formula & case & theory & remark & result \\
\hline
hydroxylated α-quartz SiO$_2$(0001) with 9.7 geminal silanols per nm² & etch step (*O)SiF3 + HF(g) → *OH + SiF4(g) (HF breaking the last Si-O back bond; once the site has reacted with 1 HF), surface area of 1.44 nm² per cell & transition-state theory on HSE06-D3(BJ)//r²SCAN+rVV10 & r2SCAN+rVV10 missed its lab check on barriers; a higher saddle may lie on the way & log10 of the gas-surface reaction rate per open site in s⁻¹ at 1 Torr and 25 °C, gas phase as the initial state -15.8; log10 of the gas-surface reaction rate per open site in s⁻¹ at 1 Torr and 250 °C, gas phase as the initial state -8.4; log10 of the gas-surface reaction rate per open site in s⁻¹ at 1 Torr and 600 °C, gas phase as the initial state -4.4; log10 of the kinetic constant in s⁻¹ for the adsorbed molecule passing over the barrier at 25 °C -13.0; log10 of the kinetic constant in s⁻¹ for the adsorbed molecule passing over the barrier at 250 °C -2.4; log10 of the kinetic constant in s⁻¹ for the adsorbed molecule passing over the barrier at 600 °C 3.2 \\
Si(111) with one H on each top Si atom & etch step (*Si)GeCl3 + HF(g) → *SiH + GeCl3F(g) (HF breaking the last Ge-Si back bond), surface area of 1.15 nm² per cell & transition-state theory on rev-vdW-DF2//r²SCAN+rVV10 & r2SCAN+rVV10 missed its lab check on barriers & log10 of the gas-surface reaction rate per open site in s⁻¹ at 1 Torr and 25 °C, gas phase as the initial state -29.1; log10 of the gas-surface reaction rate per open site in s⁻¹ at 1 Torr and 250 °C, gas phase as the initial state -15.4; log10 of the gas-surface reaction rate per open site in s⁻¹ at 1 Torr and 600 °C, gas phase as the initial state -8.0; log10 of the kinetic constant in s⁻¹ for the adsorbed molecule passing over the barrier at 25 °C -23.6; log10 of the kinetic constant in s⁻¹ for the adsorbed molecule passing over the barrier at 250 °C -8.5 \\